DFT results

Q: What does r²SCAN with semicore states give for a Zn atom (bonded to 5 O at 2.00 to 2.23 Å) in amorphous indium zinc oxide with an atomic In:Zn ratio of 1:2 (quenched sample no. 4, free of defects) (remark: such values missed their lab check; a learned potential made the glass)?
A: The ⁶⁷Zn quadrupolar coupling constant C_Q is 11.7 MHz.